{"formula": "first TS on the Sc–O cleavage pathway for F⁻ attack on the Sc₂O₃ model cluster ScCl₂(H₂O)-OSc(OH)₂(H₂O) in aqueous solution", "case": "3 further explicit waters, etchant at 1 mol/L, a path on which the metal first binds the new group; at this point: Sc-F forms", "xc": "ωB97M-V/SMD//B3LYP-D4", "Sc-O Wiberg bond order (bond to the leaving group)": 0.53, "intrinsic atomic orbital charge on the central Sc [e]": 1.16, "intrinsic atomic orbital charge on the leaving O [e]": -0.84, "Sc-F Wiberg bond order (forming bond)": 0.10}